Computed values

crystal & symmetry & system & theory & substitution energy [eV] \\
\hline
Ni$_2$AuIn intermetallic & P4/mmm & Ag atom occupying an Au lattice site (Ag$_{Au}$), 1 in every 8 substituted & rMS-RPBEl & 0.55 \\
ceria (ceric oxide) & - & Pr atom occupying a Ce lattice site (Pr$_{Ce}$), 1 in every 16 substituted & DFT-r2SCAN & 1.37 \\